Ga₂In₄P₃As₃ (Cm); MACE-MPA-0 (machine-learned potential); formation energy -0.3 eV/atom